Computed values

HSE06 hybrid DFT run on LiCuIn2Te4 in I-4, No. 82 finished: calculated direct band gap = 1.58 eV
HSE06 hybrid DFT run on BaAs2O6 in P-31m finished: calculated direct band gap = 5.76 eV